Computed values

| Compound | Symmetry | System | Theory | Remark | Result |
|---|---|---|---|---|---|
| Ca6Cd2N | Fm-3m | +0.5% biaxial strain in the (111) plane | BEEF-vdW | - | density of states within about 0.2 eV of the Fermi level 0.810 states/eV per atom; energy relative to the unstrained cell 0.249 meV/atom; mean in-plane stress, positive in tension 0.323 GPa |
| Au3La2Ni2 | C2/m | - | vdW-DF2 | - | density of states within about 0.2 eV of the Fermi level 0.509 states/eV per atom |
| BTa | Fm-3m | on the lattice of TaC | r2SCAN | - | density of states within about 0.2 eV of the Fermi level 0.160 states/eV per atom; mean Fermi velocity 6.932 10⁵ m/s; shear modulus (Hill average) 209.3 GPa; Young's modulus (Hill average) 525.6 GPa; elastic constant C11 796.5 GPa; elastic constant C12 138.9 GPa |
| Pd5Li2Sb | I4/mmm | - | r2SCAN | - | density of states within about 0.2 eV of the Fermi level 0.394 states/eV per atom |
| Co3Fe3Pd2 | P3m1 | - | PBEsol | - | density of states within about 0.2 eV of the Fermi level 1.216 states/eV per atom; spin polarisation near the Fermi level -65.70 %; largest spin moment on one atom 2.643 μB |
| CaPtRuSi2 | I-4m2 | - | TM | - | density of states within about 0.2 eV of the Fermi level 0.317 states/eV per atom |
| KCaNb2O6 | Cmmm | - | SCAN | - | density of states within about 0.2 eV of the Fermi level 0.180 states/eV per atom |
| ordered Co3Si0.5Ge1.5 | Cm | -2.4% uniaxial strain along [001] | r2SCAN | doubtful: the average over energy may be far from the value at the Fermi level itself, and can even change the other way | density of states within about 0.2 eV of the Fermi level 0.384 states/eV per atom |
| Sb4Sc5Se | Immm | - | r2SCAN | - | density of states within about 0.2 eV of the Fermi level 0.258 states/eV per atom |
| inverse Heusler CoFe2Ge | - | +2% biaxial strain in the (110) plane, other dimensions held | WC | - | density of states within about 0.2 eV of the Fermi level 0.521 states/eV per atom; mean Fermi velocity 3.605 10⁵ m/s; spin polarisation near the Fermi level 19.62 %; largest spin moment on one atom 2.660 μB |
| Ba2CaTaO6 | C2/m | +1% biaxial strain in the (001) plane, other dimensions held | MS1 | - | density of states within about 0.2 eV of the Fermi level 0.937 states/eV per atom; energy relative to the unstrained cell 1.940 meV/atom; mean in-plane stress, positive in tension 2.273 GPa |
| Hf2Ni3Y2 | R-3m | on the lattice of Y2Hf2Ir3 | LDA | - | density of states within about 0.2 eV of the Fermi level 0.835 states/eV per atom |